We ran HSE on tetragonal Pt$_{2}$YB$_{2}$C (space group I4/mmm, No. 139) (-2% uniaxial strain along [001]) and found that its density of states within about 0.2 eV of the Fermi level is 0.280 states/eV per atom, its energy relative to the unstrained cell is 5.630 meV/atom and its uniaxial stress, positive in tension is -6.947 GPa.
When rhombohedral Pd$_{2}$MnMg (space group R$\bar{3}$m, No. 166) is calculated with HSE, the density of states within about 0.4 eV of the Fermi level is 0.335 states/eV per atom and the largest spin moment on one atom is 4.521 μB.
We ran MACE-MPA-0 (machine-learned potential) on CoPdPt6Ni6 (space group Cm) and found that its lowest optical phonon at the zone centre (negative if imaginary) is 41.20 cm⁻¹.
We ran HSE on orthorhombic CoRh$_{2}$W (space group Cmcm, No. 63) and found that its density of states within about 0.2 eV of the Fermi level is 0.449 states/eV per atom.
When trigonal SiSn (space group P$\bar{3}$m1, No. 164) is calculated with GGA-PBEsol (remark: doubtful), the computed smallest direct gap is 0.171 eV.
When cubic CoCr$_{3}$ (space group Pm$\bar{3}$n, No. 223) (-0.8% uniaxial strain along [001]) is calculated with LDA, the computed band gap is 0.0 eV.
When rhombohedral FeRuO$_{3}$ (space group R3c, No. 161) is calculated with CHGNet 0.3.0 (machine-learned potential) (remark: doubtful: it relaxed to a cell whose proportions differ from the given one's by over 8%; without LO-TO splitting), the highest zone-center phonon is 714 cm⁻¹.
We ran HSE on CrPd12 (space group Im-3) (remark: not the ground state) and found that its magnetic moment is 0.0 μB per atom.
When SrAgO2 (space group Cmmm) is calculated with GGA-PBEsol, the volume is 15 Å³ per atom.
We ran PBEsol+U on anatase TiO2 (space group I41/amd) (-1% biaxial strain in the (001) plane) and found that its energy relative to the unstrained cell is 2.256 meV/atom and its mean in-plane stress, positive in tension is -3.045 GPa.
When orthorhombic InNi$_{2}$ (space group Cmcm, No. 63) (+3% uniaxial strain along [100], other dimensions held) is calculated with MS2, the density of states within about 0.2 eV of the Fermi level is 0.786 states/eV per atom.
When orthorhombic FeCr (space group Pmma, No. 51) is calculated with PET-OMat-S (machine-learned potential), the volume is 11 Å³ per atom.
We ran MS2 on InAl3P3N (space group Pmm2) and found that its formation energy is -0.6 eV per atom.
We ran BEEF-vdW on cubic AuNb$_{3}$ (space group Pm$\bar{3}$n, No. 223) (-1.2% biaxial strain in the (001) plane) and found that its density of states within about 0.2 eV of the Fermi level is 1.479 states/eV per atom, its energy relative to the unstrained cell is 6.435 meV/atom and its mean in-plane stress, positive in tension is -4.640 GPa.
We ran MACE-MPA-0 (machine-learned potential) on tetragonal Sn$_{2}$TiMnPr (space group I$\bar{4}$m2, No. 119) and found that its shear modulus (Hill average) is 30.11 GPa, its Young's modulus (Hill average) is 78.79 GPa, its elastic constant C11 is 88.69 GPa, its elastic constant C12 is 60.18 GPa, its elastic constant C13 is 48.50 GPa and its elastic constant C33 is 127.9 GPa.
When tetragonal Cd$_{3}$BeS$_{4}$ (space group I$\bar{4}$2m, No. 121) (-1% uniaxial strain along [110]) is calculated with TASK, the computed smallest direct gap is 3.143 eV.